We ran ωB97X-D3(BJ) on gaseous Al(allyl) (name: (allyl)aluminium) and found that its Hirshfeld partial charge on aluminum is 0.18 e and its net Hirshfeld charge on the allyl ligand is -0.18 e. We ran ωB97X-D3(BJ) on gaseous AlHPh⁻ (singlet, anion of: hydrido(phenyl)aluminium) and found that its Hirshfeld partial charge on aluminum is -0.24 e, its Hirshfeld atomic charge of the terminal H on the Al centre is -0.26 e and its Hirshfeld charge on the phenyl ligand is -0.50 e. When gaseous AlCl3(PMe3)⁻ (doublet, in loosely held pieces, anion of: trichloro(trimethylphosphine)aluminium) is calculated with ωB97X-D3(BJ) (remark: the ion is at best metastable), the Hirshfeld partial charge on aluminum is 0.12 e, the least positive Hirshfeld partial charge among the chlorine atoms is -0.35 e, the most positive chlorine Hirshfeld atomic charge is -0.32 e, the Hirshfeld spin population on the Al atom is 0.76 and the Hirshfeld atomic spin population of each Cl is 0.08. We ran ωB97X-D3(BJ) on gaseous Al(hfac)⁺ (doublet, cation of: (hexafluoroacetylacetonato)aluminium) and found that its Hirshfeld partial charge on aluminum is 0.84 e, its Hirshfeld charge on the hexafluoroacetylacetonato ligand is 0.16 e, its Hirshfeld spin population on the Al atom is 0.90 and its Hirshfeld spin population on the hexafluoroacetylacetonato ligand is 0.10. When gaseous Al(NH3)⁺ (singlet, cation of: amminealuminium) is calculated with ωB97X-D3(BJ), the Hirshfeld partial charge on aluminum is 0.63 e and the Hirshfeld ligand charge q(NH₃) is 0.37 e. We ran ωB97X-D3(BJ) on gaseous AlCl2(NH2) (name: amidodichloroaluminium) and found that its Hirshfeld partial charge on aluminum is 0.56 e, its Hirshfeld atomic charge of each Cl is -0.20 e and its amido ligand charge (Hirshfeld) is -0.16 e. When gaseous AlH(OH) (name: hydrido(hydroxo)aluminium) is calculated with ωB97X-D3(BJ), the Hirshfeld partial charge on aluminum is 0.39 e, the Hirshfeld atomic charge of the terminal H on the Al centre is -0.14 e, the Hirshfeld charge on the OH ligand is -0.24 e, the Hirshfeld spin population on the Al atom is 0.80, the Hirshfeld spin population on the terminal H atom bonded to the central Al is 0.13 and the unpaired spin population on the hydroxyl ligand from Hirshfeld analysis is 0.08. We ran ωB97X-D3(BJ) on gaseous AlH2(OH2)⁺ (singlet, cation of: aquadihydridoaluminium) and found that its Hirshfeld partial charge on aluminum is 0.78 e, its net Hirshfeld charge on each monatomic H ligand of the central Al is -0.10 e and its Hirshfeld charge on the aqua ligand is 0.41 e. We ran ωB97X-D3(BJ) on gaseous AlH2(NMe2)⁻ (doublet, anion of: (dimethylamido)dihydridoaluminium) (remark: the ion is at best metastable) and found that its Hirshfeld partial charge on aluminum is -0.09 e, its net Hirshfeld charge on each monatomic H ligand of the central Al is -0.23 e, its NMe₂ fragment Hirshfeld charge is -0.44 e, its Hirshfeld spin population on the Al atom is 0.79, its Hirshfeld ρ_s per terminal H at the central Al is 0.05 and its Hirshfeld spin density on the NMe2 ligand is 0.12. When gaseous AlBr3(CO) (name: tribromo(carbonyl)aluminium) is calculated with ωB97X-D3(BJ), the Hirshfeld partial charge on aluminum is 0.35 e, the Hirshfeld atomic charge of each Br is -0.18 e and the q_Hirshfeld(CO) is 0.21 e. When gaseous AlH(CF3) (name: hydrido(trifluoromethyl)aluminium) is calculated with ωB97X-D3(BJ), the Hirshfeld partial charge on aluminum is 0.41 e, the Hirshfeld partial charge on hydrogen is -0.14 e, the CF3 Hirshfeld charge is -0.27 e, the Hirshfeld spin population on the Al atom is 0.80, the Hirshfeld spin population on the H atom is 0.09 and the Hirshfeld spin population of the trifluoromethyl group is 0.10. When gaseous AlCl3(NHMe2) (name: trichloro(dimethylamine)aluminium) is calculated with ωB97X-D3(BJ), the Hirshfeld partial charge on aluminum is 0.39 e, the Hirshfeld atomic charge of each Cl is -0.25 e and the Hirshfeld charge on the dimethylamine ligand is 0.35 e. When gaseous AlMe3(SMe2)⁺ (doublet, cation of: (dimethyl sulfide)trimethylaluminium) is calculated with ωB97X-D3(BJ), the Hirshfeld partial charge on aluminum is 0.50 e, the min. Hirshfeld charge per Me ligand is -0.11 e, the max. Hirshfeld charge on one Me ligand is 0.25 e, the Hirshfeld charge on the dimethyl sulfide ligand is 0.48 e, the Hirshfeld spin population on the Al atom is 0.12 and the lowest spin population on any one methyl ligand from Hirshfeld analysis is 0.05. When gaseous AlBr3(C2H4) (name: tribromo(ethylene)aluminium) is calculated with ωB97X-D3(BJ), the Hirshfeld partial charge on aluminum is 0.37 e, the Hirshfeld atomic charge of each Br is -0.19 e and the Hirshfeld charge of the ethene ligand is 0.20 e. When gaseous AlI3⁻ (doublet, anion of: aluminium triiodide) is calculated with ωB97X-D3(BJ), the Hirshfeld partial charge on aluminum is 0.03 e, the Hirshfeld atomic charge of each I is -0.34 e, the Hirshfeld spin population on the Al atom is 0.67 and the Hirshfeld atomic spin population of each I is 0.11. We ran ωB97X-D3(BJ) on gaseous Al(tBu)2 (name: bis(tert-butyl)aluminium) and found that its Hirshfeld partial charge on aluminum is 0.34 e, its Hirshfeld charge on each tert-butyl ligand is -0.17 e, its Hirshfeld spin population on the Al atom is 0.73 and its Hirshfeld spin population on each tert-butyl ligand is 0.14. When gaseous AlMe2(SH)⁺ (doublet, cation of: dimethyl(sulfanyl)aluminium) is calculated with ωB97X-D3(BJ), the Hirshfeld partial charge on aluminum is 0.69 e, the net charge on each methyl ligand from Hirshfeld population analysis is -0.06 e, the SH group Hirshfeld charge is 0.42 e, the Hirshfeld spin population on the Al atom is 0.03, the Hirshfeld spin population on each methyl ligand is 0.03 and the Hirshfeld spin population on the sulfanyl ligand is 0.92. When gaseous AlHEt2⁺ (doublet, cation of: diethylhydridoaluminium) is calculated with ωB97X-D3(BJ), the Hirshfeld partial charge on aluminum is 0.70 e, the Hirshfeld atomic charge of the terminal H on the Al centre is -0.10 e, the least positive Hirshfeld charge on one ethyl ligand is 0.01 e, the most positive Hirshfeld charge on one ethyl ligand is 0.40 e, the Hirshfeld spin population on the Al atom is 0.14 and the Hirshfeld spin population on the terminal H atom bonded to the central Al is 0.02. When gaseous AlMe2(Me-amd)⁻ (doublet, anion of: (N,N'-dimethylacetamidinato)dimethylaluminium) is calculated with ωB97X-D3(BJ) (remark: the ion is at best metastable), the Hirshfeld partial charge on aluminum is 0.47 e, the net charge on each methyl ligand from Hirshfeld population analysis is -0.32 e, the Hirshfeld charge on the N,N'-dimethylacetamidinato ligand is -0.83 e, the Hirshfeld spin population on the Al atom is 0.05, the Hirshfeld spin population on each methyl ligand is 0 and the Hirshfeld spin population on the N,N'-dimethylacetamidinato ligand is 0.93. When gaseous AlMe(SiH3)⁻ (singlet, anion of: methyl(silyl)aluminium) is calculated with ωB97X-D3(BJ), the Hirshfeld partial charge on aluminum is -0.20 e, the q_Hirshfeld(CH₃) is -0.36 e and the Hirshfeld (stockholder) charge q on the silyl ligand is -0.44 e. We ran ωB97X-D3(BJ) on gaseous Al(allyl)3 (name: tris(allyl)aluminium) and found that its Hirshfeld partial charge on aluminum is 0.47 e, its least positive Hirshfeld charge on one allyl ligand is -0.20 e and its most positive Hirshfeld charge on one allyl ligand is -0.08 e. When gaseous AlPhCl⁻ (singlet, anion of: chloro(phenyl)aluminium) is calculated with ωB97X-D3(BJ), the Hirshfeld partial charge on aluminum is -0.11 e, the Hirshfeld charge on the phenyl ligand is -0.49 e and the Hirshfeld partial charge on chlorine is -0.40 e. When gaseous AlH(OiPr) (name: hydrido(isopropoxo)aluminium) is calculated with ωB97X-D3(BJ), the Hirshfeld partial charge on aluminum is 0.38 e, the Hirshfeld atomic charge of the terminal H on the Al centre is -0.15 e, the q_Hirshfeld(OiPr) is -0.23 e, the Hirshfeld spin population on the Al atom is 0.79, the Hirshfeld spin population on the terminal H atom bonded to the central Al is 0.13 and the Hirshfeld spin population summed over the atoms of the isopropoxido ligand is 0.08. We ran ωB97X-D3(BJ) on gaseous AlF2I⁺ (doublet, cation of: difluoroiodoaluminium) and found that its Hirshfeld partial charge on aluminum is 0.88 e, its Hirshfeld atomic charge of each F is -0.24 e, its Hirshfeld partial charge on iodine is 0.59 e, its Hirshfeld spin population on the Al atom is 0.03, its Hirshfeld atomic spin population of each F is 0.01 and its Hirshfeld spin population on the I atom is 0.96. We ran ωB97X-D3(BJ) on gaseous Al(allyl)Me2⁻ (doublet, anion of: (allyl)dimethylaluminium) (remark: the ion is at best metastable) and found that its Hirshfeld partial charge on aluminum is 0.41 e, its net Hirshfeld charge on the allyl ligand is -0.76 e, its net charge on each methyl ligand from Hirshfeld population analysis is -0.33 e, its Hirshfeld spin population on the Al atom is 0.09, its Hirshfeld spin population on the allyl ligand is 0.87 and its Hirshfeld spin population on each methyl ligand is 0.01. When gaseous AlEt⁺ (doublet, cation of: ethylaluminium) is calculated with ωB97X-D3(BJ), the Hirshfeld partial charge on aluminum is 0.81 e, the Hirshfeld partial charge on the ethyl (Et) ligand is 0.19 e, the Hirshfeld spin population on the Al atom is 0.57 and the ethyl ligand spin population from Hirshfeld analysis is 0.43. When gaseous Al(vinyl)3⁻ (doublet, anion of: trivinylaluminium) is calculated with ωB97X-D3(BJ), the Hirshfeld partial charge on aluminum is 0.16 e, the Hirshfeld charge on each vinyl ligand is -0.39 e, the Hirshfeld spin population on the Al atom is 0.67 and the Hirshfeld spin population on each vinyl ligand is 0.11. When gaseous AlH2(NEt2)⁻ (doublet, anion of: (diethylamido)dihydridoaluminium) is calculated with ωB97X-D3(BJ) (remark: the ion is at best metastable), the Hirshfeld partial charge on aluminum is -0.08 e, the net Hirshfeld charge on each monatomic H ligand of the central Al is -0.24 e, the stockholder (Hirshfeld) charge of the diethylamido ligand is -0.45 e, the Hirshfeld spin population on the Al atom is 0.78, the Hirshfeld ρ_s per terminal H at the central Al is 0.05 and the Hirshfeld spin population on the NEt2 ligand is 0.13.